Simulation summary

| formula | space group | system | method | result |
|---|---|---|---|---|
| alpha-MoB2 | P6/mmm | Pd substituting for Mo, 12.5% Pd | rSCAN | mean density of states in a window of roughly ±0.4 eV centred on E_F 0.412 states/eV per atom |
| (010) NiAgCu2Al6 surface | Cm, monoclinic | thickness t = 6.2 Å | PET-OMat-S (machine-learned potential) | surface energy 1.09 J/m2 |
| (110) MgNi2H3 surface | Cmce, orthorhombic | thickness t = 4.0 Å | DFT-HSE06 | mean density of states in a window of roughly ±0.2 eV centred on E_F 0.119 states/eV per atom |
| (100) Pd7CuP2 surface | I4/mmm, tetragonal | thickness t = 5.8 Å | r2SCAN+SOC | workfunction 4.68 eV |